Calculated properties

CrPO4F (space group P-1, No. 2); r2SCAN+U; 11 component of the elastic stiffness tensor in Voigt notation 150 GPa; 12 component of the elastic stiffness tensor in Voigt notation -2.1 GPa; 13 component of the elastic stiffness tensor in Voigt notation 25.1 GPa; 22 component of the elastic stiffness tensor in Voigt notation 174 GPa; 23 component of the elastic stiffness tensor in Voigt notation 36.0 GPa; 33 component of the elastic stiffness tensor in Voigt notation 162 GPa
orthorhombic cobalt diantimonide; r2SCAN; 11 component of the elastic stiffness tensor in Voigt notation 197 GPa; 12 component of the elastic stiffness tensor in Voigt notation 52.9 GPa; 13 component of the elastic stiffness tensor in Voigt notation 100 GPa; 22 component of the elastic stiffness tensor in Voigt notation 251 GPa; 23 component of the elastic stiffness tensor in Voigt notation 40.8 GPa; 33 component of the elastic stiffness tensor in Voigt notation 143 GPa
SnMgTe2 (space group P3m1, No. 156); r2SCAN+rVV10; 11 component of the elastic stiffness tensor in Voigt notation 59.4 GPa; 12 component of the elastic stiffness tensor in Voigt notation 25.6 GPa; 13 component of the elastic stiffness tensor in Voigt notation 25.1 GPa; 33 component of the elastic stiffness tensor in Voigt notation 52.3 GPa; 44 component of the elastic stiffness tensor in Voigt notation 11.0 GPa; 14 component of the elastic stiffness tensor in Voigt notation 4.9 GPa
C8H18O12U (space group P-1, No. 2); r2SCAN+rVV10; 44 component of the elastic stiffness tensor in Voigt notation 8.2 GPa; 55 component of the elastic stiffness tensor in Voigt notation 7.3 GPa; 66 component of the elastic stiffness tensor in Voigt notation 10.2 GPa; 14 component of the elastic stiffness tensor in Voigt notation 0.7 GPa; 15 component of the elastic stiffness tensor in Voigt notation -2.8 GPa; 16 component of the elastic stiffness tensor in Voigt notation -2.2 GPa
Dy4Te3S4 (space group C2/m, No. 12); r2SCAN+rVV10; 44 component of the elastic stiffness tensor in Voigt notation 28.4 GPa; 55 component of the elastic stiffness tensor in Voigt notation 34.1 GPa; 66 component of the elastic stiffness tensor in Voigt notation 27.2 GPa; 15 component of the elastic stiffness tensor in Voigt notation -4.2 GPa; 25 component of the elastic stiffness tensor in Voigt notation 0.3 GPa; 35 component of the elastic stiffness tensor in Voigt notation -3.3 GPa
TiOF2 (titanyl fluoride) (space group C2221, No. 20); r2SCAN+rVV10; 44 component of the elastic stiffness tensor in Voigt notation 33.1 GPa; 55 component of the elastic stiffness tensor in Voigt notation 86.7 GPa; 66 component of the elastic stiffness tensor in Voigt notation 22.1 GPa
Pr5Ru19P12 (space group P-62m); r2SCAN; 11 component of the elastic stiffness tensor in Voigt notation 329 GPa; 12 component of the elastic stiffness tensor in Voigt notation 175 GPa; 13 component of the elastic stiffness tensor in Voigt notation 151 GPa; 33 component of the elastic stiffness tensor in Voigt notation 307 GPa; 44 component of the elastic stiffness tensor in Voigt notation 125 GPa
AuPdCaSr (space group Amm2, No. 38); r2SCAN; 44 component of the elastic stiffness tensor in Voigt notation 20.0 GPa; 55 component of the elastic stiffness tensor in Voigt notation 28.0 GPa; 66 component of the elastic stiffness tensor in Voigt notation 29.6 GPa